First-principles data

surface-fluorinated wurtzite ZnO(10-10), θ(F) = 11.9 nm⁻², ligand transfer F* + SiFCl3 → Cl* + SiF2Cl2, which hands Cl to a top Zn atom (originally bonded to 4 F and 1 O), 1.34 nm² cell
functional: r2SCAN+rVV10
remark: the surface is metastable, as it has a lower form
Bader charge of the reacting Zn atom at the transition state: 1.44 e
Bader charge of the reacting F atom at the transition state: -0.87 e
Bader charge of the reacting Si atom at the transition state: 3.17 e
Bader charge of the reacting Cl atom at the transition state: -0.69 e